Computed values

crystal  functional  remark  SD of the (0/-2) CTL over sites [eV]  SD of the (0/-1) CTL over sites [eV]  SD of the (-1/-2) CTL over sites [eV]  site-to-site standard deviation of the charge transition level ε(0/-2) relative to the VBM [eV]  site-to-site standard deviation of the charge transition level ε(0/-1) relative to the VBM [eV]  site-to-site standard deviation of the charge transition level ε(-1/-2) relative to the VBM [eV]
O interstitial in amorphous InGaZnO4 (cooling rate 3 K/ps)  HSE06 (relaxed in HSE06)  a learned potential made the glass; not checked against measurements, and a related check on crystals missed  0.18  0.24  0.28  0.16  0.23  0.27